Task: estimate the HSE06+D3(BJ) result for interstitially incorporated O close to where an amorphous Al2O3 film meets a single layer of MoS2 (distance to interface 1 = 5.5 Å, in a-Al2O3, local coordination 2 Al + 1 O at q = +1, 3 Al at q = -2) (remark: one site in one model; the glass itself may hold the carrier; this method missed its lab check).
Answer: E_t − E_V (+1/0, ML MoS2) 0.12 eV, ε(+1/0) below the CBM of monolayer MoS2 2.00 eV, +1/0 trap level above the valence band edge of amorphous Al2O3 0.90 eV and CTL (+1/0) depth below the a-Al2O3 CBM 4.54 eV

Task: estimate the TASK result for interstitial O near the interface of amorphous HfO2 on monolayer MoS2 (5.5 Å into the amorphous HfO2 from interface 1, bonded to 1 Hf + 1 O at charge +1, bonded to 3 Hf at charge -2) (remark: one site in one model; one charge is only metastable; the glass itself may hold the carrier; the same calculation in HSE06 missed its lab check).
Answer: E_t − E_V (+1/0, ML MoS2) -0.19 eV

Task: estimate the r²SCAN+rVV10 result for the sulfur vacancy with an added nitrogen atom near the interface of amorphous SiO2 deposited on monolayer MoS2 (interface 1, 1.5 Å deep in the monolayer MoS2) (remark: one site in one model; one charge is only metastable; the same calculation in HSE06 missed its lab check).
Answer: E_t − E_V (+1/0, ML MoS2) -0.02 eV